DFT results

RPA@PBEsol gives Co2 Ge3 Pt1 Ti3 in R32 (remark: doubtful: it includes the strain energy of another functional's geometry) a ΔH_mix relative to TiPtGe (P-6m2) and TiCoGe (P-6m2) of 3.470 meV/atom.